compound	space group	case	functional	remark	result
gas-phase dissociation SnMeCl3⁻ → SnMeCl2⁻ + Cl	-	-	ωB97M-V//ωB97X-D3(BJ)	not checked against measurements	fragmentation energy at 0 K 2.40 eV
SiC	P63mc	V on Si's site at the single Shockley stacking fault (4,2) on (0001), 6H polytype, Zhdanov numbers counted towards the Si face, charge +1	PBEsol on r2SCAN geometries	not checked against measurements	dopant segregation energy at the site closest to the fault plane, taken from the side of the polar fault with the lower dopant energy, negative values meaning segregation is favored 0.011 eV; minimum segregation energy over sites near the planar fault, for the side of the polar fault on which the defect has the lower energy, negative if bound to the fault -0.008 eV
InGaZnO₄ in a low-density amorphous state at 4.75 g/cm³	-	O atom (neighbours Ga at 1.91 Å (which has 4 O), Zn at 1.95 Å (4 O), In at 2.15 Å (5 O), In at 2.49 Å (5 O); H at 2.24 Å; 2.24 Å from the defect) at interstitial H (charge 0; as H on metal; nearest metals In at 2.3 Å, In at 2.5 Å, In at 2.6 Å, Ga at 2.7 Å and In at 2.8 Å)	LAK on r2SCAN geometries	a learned potential made the glass; the structure isn't a minimum in HSE06; this form is never the stable one in HSE06	¹⁷O a_iso -26.7 MHz; smallest-magnitude principal component of the oxygen-17 hyperfine interaction -11.8 MHz; ¹⁷O hyperfine tensor eigenvalue of second-largest magnitude -12.2 MHz; principal value of A(¹⁷O) with the largest magnitude -56.2 MHz
CH₃OH adsorbed on Al₃Sc(111) exposing both Al and Sc atoms	-	-	rev-vdW-DF2	this method missed its lab check on binding energies	harmonic free energy of adsorption at 10 Pa and 200 °C 0.25 eV; harmonic free energy of adsorption at 10 Pa and 300 °C 0.47 eV; harmonic free energy of adsorption at 10 Pa and 400 °C 0.69 eV
amorphous SiO₂ with a surface OH density of 4.1 nm⁻²	-	gain peak (mostly the antisymmetric C-H stretch of CH3 bonded to N) in the infrared difference spectrum (after less before, reacting groups only, field normal to the surface, 20 cm-1 line width) of the step O-H* + SiMe3(NMe2) → O-SiMe2(NMe2)* + CH4, in-plane cell area of 1.5 nm²	r2SCAN+rVV10	not checked against measurements; one small patch, and a learned potential made the glass; noisy force constants; the product may have lower forms	IR intensity gain per cell, expressed as a single line of equal peak height 9.6 km/mol
nickel monoaluminide	Pm3̄m, no. 221	pure shear stress on the (123) plane in the [111̄] direction	RPBE	-	Cauchy shear stress at 21% shear strain 9.09 GPa; Cauchy shear stress at 24.5% shear strain 9.89 GPa; Cauchy shear stress at 28% shear strain 10.1 GPa; Cauchy shear stress at 29.8% shear strain 10.0 GPa; Cauchy shear stress at 31.5% shear strain 9.55 GPa
rutile GeO2	P42/mnm	interstitial N	G0W0 from r2SCAN + r2SCAN relaxation energies	a lower state may be missing; the host's gap may be too narrow; not converged with the cell's size; not checked against measurements	charge-state transition level (0/+) referenced to the VBM 1.71 eV; charge-state transition level (-/0) referenced to the VBM 3.36 eV
β-gallium(III) oxide	C2/m, no. 12	palladium interstitial (Pdᵢ)	G0W0 from r2SCAN + r2SCAN relaxation energies	a lower state may be missing; less sure for a partly filled d or f shell; the host's gap may be too narrow; not converged with the cell's size; not checked against measurements	charge-state transition level (+/2+) referenced to the VBM 2.31 eV; charge-state transition level (0/+) referenced to the VBM 3.06 eV
tantalum disilicide	P6₂22, no. 180	substitutional Ge on the Ta site at a stacking fault on the (0001) plane, one half-crystal displaced by 1/6[21̄1̄0] relative to the other	r2SCAN meta-GGA	not checked against measurements; a lower structure may be missing	E_seg at the site nearest the fault plane, negative for binding -0.169 eV; change in fault energy per 1% of sites, estimated for a dilute random solid solution 0.3 mJ/m²
zinc blende Al0.83Sc0.17N with Lu on 4.17% of the cation sites	-	stress-free, one quasi-random Al38Sc8Lu2N48 cell	HSE06 on r2SCAN+rVV10 geometries	this method missed its lab check	calculated band gap Eg (counting any defect levels) 4.1 eV
the aqueous cleavage of the In-P bond of In(OH)2(H2O)-PH2 (a cluster model of InP) by HCl	-	3 further explicit waters, etchant at 1 mol/L, its parts already together, a path on which the metal first binds the new group	B3LYP-D4/C-PCM	this method missed its lab check; the metal has fewer neighbors than in many solids, so may react far more easily than its film; the metal may hold too few waters; ωB97M-V's barriers on metals are below measured ones	free energy difference at 25 °C between the two points that fix the ωB97M-V barrier (upper minus lower) 86.7 kJ/mol
interstitial oxygen at the coincidence boundary between IrAl(110) and the Ta-terminated (0001) surface of WC-type TaN	-	interfacial solute density of one atom per 1.14 nm², 9:16 surface cells in coincidence at 5.9°, TaN side strained by -0.4% and -4.2%	r2SCAN meta-GGA	not checked against measurements; an idealized interface, with no sites tried inside the TaN; the host has moments that may be an artifact; the conductor would break within itself first	energy to move a solute from an interstitial site in bulk IrAl to the TaN fracture surface (negative if bound) -6.65 eV